[DFT (r2SCAN)] PtAl2 (platinum dialuminide) in Fm-3m, #225, fluorite structure, P = 8 GPa, (001)[110] shear, remaining stress components relaxed, shear stress and strain measured from the hydrostatically compressed reference: strain enthalpy ΔH at shear strain γ = 1.4% = 0.5 meV per atom, strain enthalpy ΔH at shear strain γ = 3.5% = 3.1 meV per atom, strain enthalpy ΔH at shear strain γ = 7% = 12.2 meV per atom
[DFT (r2SCAN)] Al3Sc in Pm-3m, L12 structure, under a constant hydrostatic pressure of 8 GPa, in tension along [111], other stresses relaxed, stress and strain counted from the hydrostatic state: enthalpy change ΔH at a tensile strain of 15% = 197.9 meV per atom, enthalpy change ΔH at a tensile strain of 17.5% = 253.7 meV per atom, enthalpy change ΔH at a tensile strain of 20% = 311.3 meV per atom, enthalpy change ΔH at a tensile strain of 22.5% = 369.4 meV per atom, enthalpy change ΔH at a tensile strain of 25% = 427.5 meV per atom, enthalpy change ΔH at a tensile strain of 27.5% = 485.7 meV per atom